Si(100)-(2×1) with two F atoms per dimer, one at each end, F atom (in F4S, which has no bond to the surface; bonded to S; F-S 1.75 Å; one of 2 alike) of reacted SF6 (split into F4S (with no bond to the surface) and 2 × F (on Si)), coverage 0.85 per nm²; HSE06 ΔSCF on r²SCAN+rVV10 geometries (remark: not checked against measurements; other products may be lower); F 1s core-electron binding energy shift (ΔCEBE) relative to F bound to S in an isolated SF6 molecule: -3.86 eV
α-cristobalite SiO2(101) with 4.9 single silanols per nm², reaction O-H* + SiH2Me2 → O-SiHMe2* + H2 (first ligand exchange), 1.63 nm² cell; RPBE//r²SCAN+rVV10 (remark: not checked against measurements); reactant E_ad (negative for exothermic adsorption): 0.19 eV; E_rxn (non-interacting reactants to non-interacting products): -0.61 eV; relative energy of the adsorbed product state before desorption (separated reactants = 0): -0.58 eV; desorption energy E_des of the gaseous product: -0.04 eV
a-InGaZnO4 at a low density of 5.24 g/cm³, In atom (bonded to 6 O; 2.91 Å from the defect) at an O vacancy with one H 2.4 Å away (charge -1; as H on metal; the missing O was bonded to 1 Ga and 2 Zn; the metals nearest to the vacant site are Zn at 1.5 Å, Ga at 1.6 Å, Zn at 1.6 Å, Zn at 3.5 Å and Ga at 3.6 Å); HSE06 on r²SCAN geometries (remark: such values missed their lab check, which had only other elements; a learned potential made the glass; metals trap two of the electrons, and in HSE06 such forms are almost never as stable as charge +1); C_Q (e²qQ/h) of ¹¹⁵In: 213 MHz
alpha-Al2O3 in R-3c, Zn on Al's site next to interstitial H, net spin 0 μB at charge 0 and 1 μB at charge -1, in a metastable form at charge 0; DD-r²SCAN (remark: one charge is never the lowest (negative U); such values missed their lab check); vertical photoionization energy for electron emission from charge state -1: 7.24 eV; vertical emission energy for radiative capture of a hole by the defect in charge state -1: 2.91 eV
ordered In0.5Al0.5P in P-4m2, Ge-on-P substitution (Ge_P); r²SCAN with HSE06 band edges (remark: this method missed its lab check); highest thermodynamically stable charge state: 1 e; lowest charge state that is stable: -1 e
W_Al at the Σ11 (113)[1-10] STGB in L1₂ Al3Sc, 1.81 solute atoms per nm²; LAK + Landauer transport (remark: the same calculation in r2SCAN missed its lab check on pure metals' clean boundaries; may not be converged); additional specific resistance due to the solute: -0.14 fΩ m²; resistance-area product: 1.64 fΩ m²; mean electron reflection probability: 48.3 %; conductance per area from the Landauer formula: 0.2950 ×10¹⁵ S/m²
amorphous In-Ga oxide (In:Ga = 2:1), Ga atom (neighbours O at 1.80, 1.88 and 1.90 Å; H at 1.73 Å; nearest metal In at 3.21 Å; 1.73 Å from the defect) at an O vacancy holding one H (charge +1; as H on metal; the missing O was bonded to 2 In and 1 Ga; nearest metals Ga at 1.9 Å, In at 2.1 Å, In at 2.2 Å, In at 3.4 Å and In at 3.6 Å); HSE06 ΔSCF on r²SCAN geometries (remark: not checked against measurements; a learned potential made the glass; without the cell's charged background, about 0.2 eV higher per unit of positive charge); Ga 2p core-level binding energy shift relative to the Ga average in the defect-free film: 0.54 eV
polar o-ZrO2 co-doped on the cation sublattice with Mg (6.25%) and Ta (12.5%), stress-free, one quasi-random Zr26Ta4Mg2O64 cell, uniform polarization reversal with the polar and spacer layers swapping roles; r²SCAN+rVV10 (remark: the band's highest image may be no saddle; another path to the same state is lower); volume per cation at the transition state: 36.01 Å^3; calculated energy band gap (at the transition state): 4.45 eV
Si at the Σ9 symmetric tilt grain boundary with [1-10] tilt axis and (114) habit plane in fcc Cu, substituting for Cu 1.0 Å from the boundary plane, one solute atom per 1.08 nm²; r²SCAN (remark: this method missed its lab check); energy change on moving the solute from a substitutional site in bulk Cu to the segregation site: -0.03 eV
amorphous In-Ga-Zn oxide (In:Ga:Zn = 2:1:3), O atom (bonded to 2 In and 1 Ga; 2.96 Å from the defect) at interstitial H (charge -1; as H on metal; nearest metals Zn at 1.7 Å, In at 1.9 Å, Zn at 2.9 Å, Zn at 3.4 Å and Ga at 3.5 Å); r²SCAN (remark: such values missed their lab check; a learned potential made the glass; usually not the lowest form at this charge; includes a lasting rearrangement of the glass); oxygen-17 quadrupolar coupling C_Q: 4.53 MHz; η_Q: 0.47
hydroxylated (-111) surface of monoclinic HfO2 with 2.3 terminal and 2.3 bridging OH groups per nm², C atom (bonded to 3 H and N; one of 8 alike) of intact adsorbed Sn(NMe2)4, coverage 0.76 per nm²; r²SCAN+rVV10 (remark: at best metastable, as a reacted form is lower); shortest C–H bond length: 1.09 Å; longest C-H bond distance: 1.10 Å; C–N bond length: 1.45 Å; vertical position with respect to the top non-H surface atom prior to adsorption: 4.2 Å
gaseous ScCl2(PMe3), name: dichloro(trimethylphosphine)scandium; ωB97M-V//ωB97X-D3(BJ) (remark: not checked against measurements); adiabatic electron affinity EA_ad: 0.43 eV
monoclinic gallium sesquioxide, In–O defect pair (In_Ga–O_i), charge -1, spin 1/2, on the Ga site with 6 O at a mean 2.00 Å, about C1 symmetry, nucleus: O with 3 Ga at 1.80 to 1.97 Å, 4.54 Å from the atom with the most spin; r²SCAN on HSE06 geometries (remark: this charge is never the stable one; in a test radical the isotropic part was over 25% off the all-electron value); ¹⁷O isotropic hyperfine coupling constant: -10.4 MHz; ¹⁷O anisotropic HFCC A_aniso (A∥ = A_iso + 2A_aniso): -3.67 MHz
titanium monosilicide (TiSi) in Pnma, Ru interstitial (Ru_i); optB86b-vdW on r²SCAN geometries (remark: not checked against measurements); heat of solution of Ru from bulk ruthenium: 3.41 eV
first TS of Si-N bond scission by H3PO4 in aqueous solution (SiF3-N(SiH3)2 cluster model of silicon nitride), 6 further explicit waters, etchant at 1 mol/L, associative path; at this point: Si-O forms and H transfer; B3LYP-D4/C-PCM; Si–N distance to the leaving group: 1.688 Å; magnitude of the imaginary wavenumber: 74 cm^-1; internuclear distance of the nascent Si–O bond: 2.439 Å; bond angle between the attacking and departing groups: 83 degrees
a free-standing (001) film of 6 cation layers cut from monoclinic (P21/c) HfO2, 2×1 cell, bare, doped with 1 Be for Hf and 1 O vacancy per 53 Å² cell, dopants in the outermost cation layer; PBEsol on r²SCAN+rVV10 geometries (remark: the same calculation in r2SCAN+rVV10 missed its lab check; the doped film is only metastable with the dopants in the middle); segregation energy per Be atom from the film center, negative if favored: -2.332 eV per Be
MgO in Fm-3m, B on Mg's site next to a vacancy of Mg, charge -1, Cs symmetry, local vibrational mode: the highest of 4; r²SCAN; fraction of the mode's kinetic energy localized on the defect's B atom: 0.76; fraction of the mode's kinetic energy on an O atom 1.39 Å from the defect's B (larger fraction of 2 such atoms): 0.11; fraction of the mode's kinetic energy on an O atom 1.39 Å from the defect's B (smaller fraction of 2 such atoms): 0.11; angle between ⟨110⟩ and the displacement of the defect B atom: 0 degrees
the aqueous oxidation of the Ge-Si bond of Ge(SiH3)(OH)F-SiH3 (a cluster model of SiGe) by H2O2, 3 further explicit waters, etchant at 1 mol/L, multistep oxidation; LC-ωPBE-D3(BJ)/SMD//B3LYP-D4 (remark: this method missed its lab check; rough, as its top isn't a saddle; ωB97M-V's barriers for Ge and SiGe are far above those from measured etch rates); Gibbs free energy of activation ΔG‡ at 25 °C for the greatest climb from the reactants or any previously reached minimum: 107.3 kJ mol⁻¹; base-10 logarithm of the per-bond Eyring rate in s⁻¹ at 25 °C and an etchant concentration of 1 mol L⁻¹: -6.0
the aqueous cleavage of the Si-Si bond of SiF2-Si on an edge of a ten-atom cage cut from silicon and capped with H, as on a (100) face (a cluster model of silicon) by water (helped by NH3), 3 further explicit waters, etchant at 1 mol/L, associative path; ωB97M-V/C-PCM//B3LYP-D4 (remark: this method missed its lab check; the change with temperature is unreliable); base-10 logarithm of the per-bond Eyring rate in s⁻¹ at 80 °C and an etchant concentration of 1 mol L⁻¹: 6.2
Mo(CH2CHCH2)4(ads) → Mo(CH2CHCH2)3(ads) + CH2CHCH2(ads) on O-covered Mo(110), initial O coverage 11.4 atoms nm⁻², 1.75 nm² cell; harmonic transition-state theory on rev-vdW-DF2 (remark: this method missed its lab check on clean surfaces' barriers; the layer has a lower arrangement that the search missed; may be too fast, as any rise to the separated fragments isn't counted); log10(k_1/s⁻¹), forward step, T = 200 °C: -3.3; log10(k_1/s⁻¹), forward step, T = 300 °C: -0.6; log10(k_1/s⁻¹), forward step, T = 400 °C: 1.3; log10 of the reactive sticking probability at 300 °C, assuming no blocking by the layer: -9.0
1T-HfS2 in P-3m1, Ir on Hf's site, in the growth that favours it most, with chemical potentials relative to the elements of -0.39 eV for Ir and -4.21 eV for Hf; r²SCAN+rVV10 with HSE06 band edges (remark: not checked against measurements); formation energy in the -1 charge state with the Fermi level at the valence band maximum: 1.96 eV; defect formation energy with E_F halfway between the VBM and CBM: 1.04 eV
amorphous In-Ga-Zn oxide (In:Ga:Zn = 2:3:1), Ga atom (bonded to 4 O; 3.29 Å from the defect) at interstitial H (charge -1; as H on metal; nearest metals In at 1.7 Å, Zn at 2.7 Å, Zn at 2.9 Å, Ga at 3.3 Å and Ga at 3.8 Å); r²SCAN (remark: not checked against measurements; a learned potential made the glass; usually not the lowest form at this charge; includes a lasting rearrangement of the glass; without the cell's charged background, about 0.2 eV higher per unit of positive charge; with the core hole its sign may differ); initial-state ΔBE(Ga 1s) vs. the Ga mean in the defect-free film: 0.09 eV; Ga 1s binding energy shift in the initial-state approximation, relative to the same atom without the defect: -0.01 eV
uncovered (111) face of iridium, band of the Ir-Si stretch of Si bonded to three C and Ir (mixed with the skeletal bend at Si bonded to three C and Ir; one mode per cell) at the reacting site before the step Cl* + SiMe3* → SiMe3Cl (earlier: SiMe3Cl dissociates at its bond to Cl), 1.0 nm² cell; r²SCAN+rVV10 (remark: not checked against measurements); IR intensity per cell from the dynamic dipole normal to the surface: 13 km/mol
amorphous mixed oxide of indium, gallium and zinc in the atomic proportions 3:1:2, O atom (neighbours Ga at 1.86 Å (which has 4 O), In at 2.09 Å (5 O), In at 2.13 Å (5 O)), defect-free, quenched sample 5, 1 eV broadening, energy scale calibrated to ZnO's measured peak; r²SCAN with half a core hole (remark: such values missed their lab check; a learned potential made the glass); O K-edge absorption threshold (taken at a cross-section of 0.25 Mb): 531.64 eV; E_centroid (O K-edge XAS, 528–548 eV): 538.71 eV; E_peak (O K-edge XAS, peak 1 of 3): 535.0 eV; O K-edge photoabsorption peak location (no. 2 of 3): 537.3 eV; O K-edge absorption peak energy (3rd of 3 peaks): 540.0 eV